Task: estimate the r2SCAN result for Sn$_{2}$NiMgLa (P4/nmm).
Answer: colour CIELAB (L*) 76, colour CIELAB (a*) 1, colour CIELAB (b*) 5 and colour CIELAB (C*) 5